Simulation summary

Crystal & Case & Method & Remark & q$_B$(reacting H, TS) [e] \\
\hline
otherwise H-terminated diamond (110) surface & reaction CH3* + H* → CH4(g) (recombinative desorption) at two bonded surface atoms (C-CH3 and C-H), 1.07 nm² cell & r2SCAN+rVV10 & the saddle covers only part of the step & 0.12 \\